compound  case  theory  remark  result
α-cristobalite SiO2(101) with 4.9 single silanols per nm²  band of the bend of OH bonded to Si (mixed with the Si-O stretch of OH bonded to Si; motion of the slab's own bonds; 2 modes per cell) at the reacting site before the step Ru(chd)(CO)3 → Ru(chd)(CO)2* + CO (chd = 1,3-cyclohexadiene), 1.6 nm² cell  DFT-PBEsol  such values missed their lab check in r2SCAN+rVV10  intensity-weighted mean harmonic frequency 990 1/cm
β-Si3N4(10-10) with 4.5 NH2 and 4.5 NH per nm²  band of the Si-C stretch of CH3 bonded to Si (mixed with the rock of CH3 bonded to Si; 3 modes per cell) at the reacting site after the step N-H* + SiMe3(NMe2) → N-SiMe3* + HNMe2, 1.3 nm² cell  r²SCAN+rVV10  such values missed their lab check in r2SCAN+rVV10; the product may have lower forms  intensity-weighted mean harmonic frequency 680 1/cm; harmonic vibrational frequency upon H-to-D isotopic substitution 598 1/cm
otherwise H-covered Si(110)  band of the symmetric Ge-H stretch of GeH3 bonded to Ge (one mode per cell) at the reacting site after the step GeH4(g) → GeH3* + H* (at two bonded surface atoms (bare Ge and bare Ge)), 1.3 nm² cell  DFT-PBEsol  the product may have lower forms  harmonic wavenumber 2052 1/cm